Calculated properties

PET-OMat-S (machine-learned potential) gives NiAg5 (Cmmm) (remark: without LO-TO splitting) a top zone-centre optical mode of 176 1/cm. PET-OMat-S (machine-learned potential) predicts that Cu₃FeMg₂ (R3̄m, No. 166) (remark: not the ground state; without LO-TO splitting) has a top zone-centre optical mode of 310 1/cm.